PBE+D3(BJ) gives PbZrN2 (P3m1) (external pressure of 4.5 GPa) a volume change of -7.927 %.